First-principles data

Na2ZnSe2 (Ibam) | r²SCAN+rVV10 | crystallographic density Dx 3.89 g/cm³ | energy above the convex hull of competing phases 9 meV per atom | E_coh 2.97 eV atom⁻¹
LaNd2Co (Pnma) | r²SCAN (remark: 4f moments left out) | net spin moment 0.09 Bohr magnetons per atom
Cd2Sn3O8 (C2/m) | HSE | calculated minimum direct energy gap 2.91 eV | calculated band gap in the presence of spin-orbit coupling 2.91 eV
GdHgCd2 (Cmcm) | r²SCAN | max. atomic moment 7.19 Bohr magnetons | magnetic polarization J 0.00 T | modulus of the electron spin polarization P(EF) 0.00 % | FM stabilisation energy against the most favourable competing order -17 meV per magnetic atom
Ca6Si2O (P21/c), interstitial Na | a hydrogen-like model (on r²SCAN's band mass) (remark: a hydrogen-like estimate) | defect donor level below the conduction band edge 0.01 eV | energy separation between the deepest defect level and the nearest band edge 0.01 eV
tetragonal dimanganese boride(321) | r²SCAN | E_surf 2.70 J/m2
Sr3PbCl8(112) (I4/mmm) | r²SCAN | E_surf 0.22 J/m2
TlAlTe2 (I4/mcm), temperature: 300, doping: 20 | a constant relaxation time in r²SCAN with spin-orbit coupling | S (n-type, 10²⁰ cm⁻³, 300 K, constant τ) -76 uV/K | thermopower at room temperature for hole doping of 10²⁰ cm⁻³ within the constant scattering time approximation 146 uV/K
orthorhombic silver gallium sulfide | r²SCAN | formation energy from the elements -0.63 eV atom⁻¹; vs measured: AgGaS2 (I-42d): formation enthalpy = -302.8 kJ/mol (298 K, EMF)
bismuth telluride(001) (C2/m) | r²SCAN+rVV10 | E_surf 0.16 J/m2
Mg4RhAg3 (P4/mmm) | r²SCAN+rVV10 | volume 16.9 Å3/atom
KBaBiO4 (P4/nmm) | HSE | calculated band-gap energy 2.42 eV